First-principles data

Sr4GeP4 [P42/nmc]
functional: r2SCAN + SOC
spin-splitting energy ΔE (VB): 0.00 meV
VB spin-splitting coefficient α: 0.00 eV Å
conduction-electron spin splitting: 0.00 meV
conduction band spin splitting parameter α_c: 0.00 eV Å

C11H15ClN2O3S [P-1]
functional: r2SCAN + SOC
spin-splitting energy ΔE (VB): 0.00 meV
VB spin-splitting coefficient α: 0.00 eV Å
conduction-electron spin splitting: 0.00 meV
conduction band spin splitting parameter α_c: 0.00 eV Å

CaGeN2 [Pna21]
functional: r2SCAN + SOC
spin-splitting energy ΔE (VB): 2 meV
conduction-electron spin splitting: 0.00 meV

Rb2KNaO2 [Ibam]
functional: r2SCAN + SOC
spin-splitting energy ΔE (VB): 0.00 meV
VB spin-splitting coefficient α: 0.00 eV Å
conduction-electron spin splitting: 0.00 meV
conduction band spin splitting parameter α_c: 0.00 eV Å

BaMg2(PO4)2 [P-3]
functional: r2SCAN + SOC
spin-splitting energy ΔE (VB): 0.00 meV
VB spin-splitting coefficient α: 0.00 eV Å
conduction-electron spin splitting: 0.00 meV
conduction band spin splitting parameter α_c: 0.00 eV Å

Cs2Li2ThSe4 [C2/m]
functional: r2SCAN + SOC
spin-splitting energy ΔE (VB): 0.00 meV
VB spin-splitting coefficient α: 0.00 eV Å
conduction-electron spin splitting: 0.00 meV
conduction band spin splitting parameter α_c: 0.00 eV Å

Fr2TlF3 [Cmcm]
functional: r2SCAN + SOC
spin-splitting energy ΔE (VB): 0.00 meV
VB spin-splitting coefficient α: 0.00 eV Å
conduction-electron spin splitting: 0.00 meV
conduction band spin splitting parameter α_c: 0.00 eV Å

BiPtF7 [P21/c]
functional: r2SCAN + SOC
spin-splitting energy ΔE (VB): 0.00 meV
VB spin-splitting coefficient α: 0.00 eV Å
conduction-electron spin splitting: 0.00 meV
conduction band spin splitting parameter α_c: 0.00 eV Å

ScGaO3 [P63cm]
functional: r2SCAN + SOC
spin-splitting energy ΔE (VB): 0.00 meV
conduction-electron spin splitting: 0.00 meV

KNbOBr4 [C2]
functional: r2SCAN + SOC
spin-splitting energy ΔE (VB): 41 meV
conduction-electron spin splitting: 14 meV
conduction band spin splitting parameter α_c: 0.06 eV Å

Li2AgBr3 [Imm2]
functional: r2SCAN + SOC
spin-splitting energy ΔE (VB): 0.00 meV
conduction-electron spin splitting: 0.00 meV

Cs2NaLiTe2 [Ibam]
functional: r2SCAN + SOC
spin-splitting energy ΔE (VB): 0.00 meV
VB spin-splitting coefficient α: 0.00 eV Å
conduction-electron spin splitting: 0.00 meV
conduction band spin splitting parameter α_c: 0.00 eV Å

Na4GeS4 [P-421c]
functional: r2SCAN + SOC
spin-splitting energy ΔE (VB): 0.00 meV
conduction-electron spin splitting: 0.00 meV

Sr(BF4)F [C2/c]
functional: r2SCAN + SOC
spin-splitting energy ΔE (VB): 0.00 meV
VB spin-splitting coefficient α: 0.00 eV Å
conduction-electron spin splitting: 0.00 meV
conduction band spin splitting parameter α_c: 0.00 eV Å

Rb2ZnAsH [P21/m]
functional: r2SCAN + SOC
spin-splitting energy ΔE (VB): 0.00 meV
VB spin-splitting coefficient α: 0.00 eV Å
conduction-electron spin splitting: 0.00 meV
conduction band spin splitting parameter α_c: 0.00 eV Å

Na5AgBr6 [C2/m]
functional: r2SCAN + SOC
spin-splitting energy ΔE (VB): 0.00 meV
VB spin-splitting coefficient α: 0.00 eV Å
conduction-electron spin splitting: 0.00 meV
conduction band spin splitting parameter α_c: 0.00 eV Å